First-principles data

crystal & symmetry & case & theory & remark & result \\
\hline
GaAl$_2$P$_2$As & Imm2 & - & WC & - & theoretical widest gap near the Fermi level 1.336 eV; theoretical gap between filled and empty levels 1.336 eV \\
PtNi3 & R-3m & (10-10) surface, 6.0 Å film & HISS & - & density of states within about 0.2 eV of the Fermi level 0.274 states/eV per atom; spin polarisation near the Fermi level -17.45 %; largest spin moment on one atom 1.373 μB \\
Ca$_2$SrBaSb$_2$O & I4mm & (100) face, film thickness 9.6 Å & HISS & - & theoretical band gap 0.70 eV \\
Y4BiTe3 & Cmmm & - & DFT-HSE06 & - & density of states within about 0.4 eV of the Fermi level 0.441 states/eV per atom; shear modulus (Hill average) 29.87 GPa; Young's modulus (Hill average) 77.66 GPa; Poisson's ratio (Hill average) 0.300; longitudinal speed of sound in a polycrystal 3.958 km/s; transverse speed of sound in a polycrystal 2.116 km/s \\
InAuSr & Pnma & - & DFT-PBEsol & - & volume 25.5 Å³/atom \\
Hf2SnSe6 & - & Pb substituting for Sn in a sheet, 1 in 4 & r2SCAN-L & doubtful: it includes the strain energy of another functional's geometry & substitution energy 0.91 eV \\
SnTa & - & (001) surface slab, ~11 Å thick, outermost Sn replaced by Ga & DFT-PBEsol & - & mean distance to the nearest neighbour 2.739 Å; height between the outermost atoms 8.720 Å; distance from a replaced site to the nearest atom of the rest of the film 2.712 Å \\
CuAu$_4$ & C2/m & neutral H$_\text{i}$ defect, cell size N$_{atoms}$ = 30 & DFT-HSE06 & - & density of states within about 0.4 eV of the Fermi level 0.222 states/eV per atom \\
D019 Co$_3$Mo & - & Ni$_\text{Mo}$ defect, 1 of 6 replaced & DFT-r2SCAN & doubtful & lattice constant a 5.042 Å; lattice constant c 4.092 Å; mean distance from the doped site to its 12 nearest neighbours 2.497 Å; change in volume per atom -0.779 % \\
K$_2$BF$_6$ & Cm & (010) face, film thickness 7.8 Å & DFT-r2SCAN & - & work function 7.49 eV \\
Cd2SnS2Se & P3m1 & Cl substituting for Se, 1 in 4 & DFT-r2SCAN & doubtful & substitution energy -0.20 eV \\
Al$_4$GaAs$_2$Sb$_3$ & I$\bar{4}$m2 & Zn$_\text{Ga}$ defect, 1 of 5 replaced & PET-MAD-S 1.6 (machine-learned potential) & - & substitution energy 0.29 eV \\
CuPd$_2$Ni$_2$ & Cmcm & - & DFT-PBEsol & - & energy of mixing from Pd4Cu and Ni4Cu in the I4/mmm structure 38.18 meV/atom; Poisson's ratio (Hill average) 0.349; longitudinal speed of sound in a polycrystal 5.236 km/s; transverse speed of sound in a polycrystal 2.523 km/s; elastic Debye temperature 365.2 K \\
Mn$_4$Ti$_6$ZrHf & I4/mmm & - & DFT-r2SCAN & - & volume 15.4 Å³/atom \\
CoSn4 & I41/acd & (001) surface, 17.3 Å film & DFT-r2SCAN & - & surface energy 0.59 J/m2 \\
ZnCdHg4S2Se4 & Cm & - & DFT-PBEsol & - & energy of formation -0.34 eV/atom \\